| Formula | System | Method | Mean length of the stretching bonds [Å] | Cartesian force constant between the bond's two atoms (along the bond) [eV/Å²] | Share of the named motion in the band [%] |
|---|---|---|---|---|---|
| hydroxylated (101) face of α-cristobalite SiO2 with 4.9 OH nm⁻² present as single silanols | band of the O-C stretch of CH3 bonded to O (mixed with the Hf-O stretch of O bonded to C and Hf; the highest in wavenumber of 3 such; one mode per cell) at the reacting site before the step O-Hf(OMe)3* + H2O → O-Hf(OH)(OMe)2* + MeOH (earlier: Hf(OMe)4 monomer binds at O-H and loses OMe as MeOH), 1.6 nm² cell | r2SCAN+rVV10 | 1.398 | 23.3 | 76 |